At the PBEsol level, the band of the umbrella of CH3 bonded to N (6 modes per cell) at the reacting site after the step O-SiMe3* + Sn(NMe2)4 → O-Sn(NMe2)3* + SiMe3(NMe2) (earlier: SiMe3(NMe2) binds at O-H and loses NMe2 as HNMe2) on α-cristobalite SiO2(101) with 4.9 single silanols per nm² (1.6 nm² cell) (remark: such values missed their lab check in r2SCAN+rVV10; the product may have lower forms) shows a harmonic vibrational frequency (intensity-weighted average) of 1379 cm^-1.

At the DD-PBE0 on HSE06 geometries level, a Ti$_{Hf}$-O$_{i}$ pair in hafnium dioxide (#29) (charge -1, spin 1/2, about C1 symmetry, nucleus: Ti with 7 O at 1.86 to 2.44 Å, part of the defect, 2.96 Å from the atom with the most spin) (remark: not checked against measurements; this charge is never the stable one; the electron may be partly the host's own) shows a nuclear quadrupole coupling constant C$_{Q}$ of ⁴⁷Ti of 39.7 MHz.